Relaxed structures from a DFT study of the recoil ejection of Cu from the surface of initially bare Cu(111), then modified (added O: 1.5 per nm²)

They can include metastable forms, forms that only their symmetry keeps from distorting, and reference structures, such as a clean host or a free molecule. Many lattices were held, and may come from another functional. Learned potentials proposed many of the starting structures, and made any amorphous part.

A slab (60 Cu and 1 O atoms), relaxed in r2SCAN with the first 24 atoms held:
61
Lattice="8.7209 0 0 -4.3605 7.5525 0 0 0 23.3" pbc="T T F"
Cu 2.907 0 2
Cu 7.267 0 2
Cu 0.727 1.259 2
Cu 5.087 1.259 2
Cu -1.454 2.518 2
Cu 2.907 2.518 2
Cu 0.727 3.776 2
Cu 5.087 3.776 2
Cu -1.454 5.035 2
Cu 2.907 5.035 2
Cu -3.634 6.294 2
Cu 0.727 6.294 2
Cu 1.454 0 4.056
Cu 5.814 0 4.056
Cu -0.727 1.259 4.056
Cu 3.634 1.259 4.056
Cu 1.453 2.518 4.056
Cu 5.814 2.518 4.056
Cu -0.727 3.776 4.056
Cu 3.634 3.776 4.056
Cu -2.907 5.035 4.056
Cu 1.453 5.035 4.056
Cu -0.727 6.294 4.056
Cu 3.634 6.294 4.056
Cu 2.175 1.258 6.108
Cu 6.541 1.257 6.108
Cu -0.002 2.515 6.113
Cu 4.354 2.517 6.112
Cu -2.178 3.772 6.108
Cu 2.178 3.773 6.109
Cu -0.002 5.031 6.109
Cu 4.36 5.034 6.112
Cu -2.178 6.288 6.112
Cu 2.181 6.296 6.113
Cu 0 7.552 6.112
Cu 4.358 7.552 6.108
Cu 2.903 5.026 8.148
Cu 0.721 6.286 8.148
Cu 2.903 0.002 8.152
Cu 7.273 0.011 8.176
Cu 0.722 1.261 8.172
Cu 5.091 1.259 8.154
Cu -1.449 2.514 8.172
Cu 2.89 2.512 8.176
Cu 0.721 3.767 8.171
Cu 5.091 3.774 8.152
Cu -1.45 5.018 8.176
Cu -3.635 6.297 8.154
Cu 3.644 1.249 10.191
Cu 5.787 2.515 10.185
Cu 3.645 3.774 10.189
Cu 1.462 5.05 10.179
Cu 5.8 5.039 10.191
Cu -0.734 6.303 10.189
Cu 3.629 6.272 10.188
Cu -2.896 7.528 10.185
Cu 1.437 7.538 10.188
Cu 7.953 1.187 10.285
Cu 1.53 2.511 10.293
Cu -0.771 3.839 10.293
O -0.001 2.517 11.377
